Relaxed structures from a DFT study of the gas-phase ligand exchange SiHI2CH3 + Al(CH3)3 → SiI2(CH3)2 + AlH(CH3)2

They can include metastable forms and fragments. Learned potentials proposed many of the starting structures.

The products' complex (1 Al, 4 C, 13 H, 2 I and 1 Si atoms, singlet), relaxed in ωB97X-D3(BJ):
21
pbc="F F F"
C 0.673 2.56 1.213
H 0.851 2.426 0.136
H 0.12 3.498 1.377
H 1.638 2.625 1.737
Si -0.323 1.142 1.853
H 0.213 0.655 -1.364
I 0.983 -0.919 1.51
I -0.56 1.337 4.256
Al 0.498 -0.924 -1.297
C -1.987 0.906 1.087
H -2.608 1.792 1.293
H -1.883 0.785 -0.002
H -2.488 0.021 1.504
C 2.255 -1.573 -1.876
H 2.296 -1.654 -2.977
H 2.478 -2.578 -1.477
H 3.074 -0.901 -1.571
C -1.065 -2.111 -1.335
H -0.817 -3.123 -0.971
H -1.905 -1.738 -0.727
H -1.442 -2.226 -2.367

The reactants' complex (1 Al, 4 C, 13 H, 2 I and 1 Si atoms, singlet), relaxed in ωB97X-D3(BJ):
21
pbc="F F F"
C 1.637 2.621 0.961
H 2.203 3.376 0.393
H 0.566 2.726 0.734
H 1.798 2.795 2.035
Si 2.219 0.93 0.495
H 2.035 0.582 -0.925
I 4.547 0.652 1.058
I 0.952 -0.727 1.768
Al -1.044 -0.979 -0.327
C 0.04 -2.032 -1.58
H -0.536 -2.251 -2.498
H 0.958 -1.511 -1.902
H 0.342 -3.004 -1.154
C -2.353 -1.888 0.82
H -2.682 -1.262 1.667
H -1.968 -2.836 1.232
H -3.261 -2.143 0.242
C -1.302 0.942 -0.687
H -1.555 1.514 0.222
H -0.441 1.43 -1.175
H -2.155 1.066 -1.38
